At the r²SCAN level, Zn2Mg3STe4 in Cm (same cell size and shape as Cd3Zn2STe4) (remark: without LO-TO splitting) shows a highest Γ-point phonon frequency of 305 1/cm.